Simulation summary

crystal, method, remark, result
Fe70P24Si6 glass, r²SCAN, a learned potential made the glass, density 6.862 g/cm³; mean coordination 11.8; mean bond length 2.542 Å; formation energy -0.167 eV/atom
La0.92Hf0.08O1.362N0.118 glass, r²SCAN+rVV10, a learned potential made the glass, density 6.407 g/cm³; Young's modulus 78.1 GPa; mean coordination of the cations 6.19; mean bond length 2.436 Å; formation energy -3.45 eV/atom